Formula & System & Method & Remark & Result \\
\hline
bare Ru(0001) & reaction Ru(tmm)(CO)3 → C7H5O3Ru* + H* (by C-H scission; Ru(tmm)(CO)3 = tricarbonyl(trimethylenemethane)ruthenium) at a full inhibitor layer of 1-hexene (bound by BuCHCH2 → C6H11* + ½ H2; 4.4 per nm²), less one molecule per cell,, 1.57 nm² cell & r²SCAN+rVV10 & - & reacting C-H distance at the transition state 1.58 Å; reacting H-Ru distance at the transition state 1.64 Å; reacting C-Ru distance at the transition state 2.30 Å \\
bare Cu(111) & reaction Ru(EtCp)(dmpd) → C14H19Ru* + H* (by C-H scission; Ru(EtCp)(dmpd) = (2,4-dimethylpentadienyl)(ethylcyclopentadienyl)ruthenium) at a full inhibitor layer of butanethiol (bound by BuSH → C4H9S* + ½ H2; 6.1 per nm²), less one molecule per cell,, 1.48 nm² cell & r²SCAN+rVV10 & an unconfirmed saddle & reacting C-H distance at the transition state 1.99 Å; reacting H-Cu distance at the transition state 3.24 Å; reacting C-Cu distance at the transition state 3.51 Å \\
bare W(110) surface & reaction Hf(MeCp)2Me2 → C14H19Hf* + H* (by C-H scission; Hf(MeCp)2Me2 = dimethylbis(methylcyclopentadienyl)hafnium) at a full inhibitor layer of bis(dimethylamino)dimethylsilane (bound by SiMe2(NMe2)2 → SiC4H12N* + C2H6N*; 1.3 per nm²), less one molecule per cell,, surface cell area 1.48 nm² & r²SCAN+rVV10 & - & reacting C-H distance at the transition state 1.52 Å; reacting H-W distance at the transition state 3.12 Å; reacting C-W distance at the transition state 2.43 Å \\
bare Ir(111) surface & reaction Hf(NMe2)4 → C8H23HfN4* + H* (by C-H scission; Hf(NMe2)4 = tetrakis(dimethylamido)hafnium) at a full inhibitor layer of (dimethylamino)trimethylsilane (bound by SiMe3(NMe2) → SiC5H14N* + ½ H2; 1.9 per nm²), surface cell area 1.59 nm² & r²SCAN+rVV10 & - & reacting C-H distance at the transition state 1.64 Å; reacting H-Ir distance at the transition state 1.60 Å; reacting C-Ir distance at the transition state 2.41 Å \\
bare Mo(110) & reaction InCp → C5H4In* + H* (by C-H scission; InCp = (cyclopentadienyl)indium) at a full inhibitor layer of aniline (bound by aniline → C6H6N* + ½ H2; 2.6 per nm²), 1.54 nm² cell & r²SCAN+rVV10 & an unconfirmed saddle; the inhibitors move aside, over an unknown barrier & reacting C-H distance at the transition state 1.26 Å; reacting H-Mo distance at the transition state 1.92 Å; reacting C-Mo distance at the transition state 2.45 Å \\